Simulation summary

Q: What does rev-vdW-DF2 give for BHF* on Ir(211) (remark: some starts fell apart, so it may be short-lived)?
A: The shortest B–Ir bond length between adsorbate and surface is 2.22 Å, the adsorbate B–H bond length is 1.22 Å and the adsorbate B–F bond length is 1.35 Å.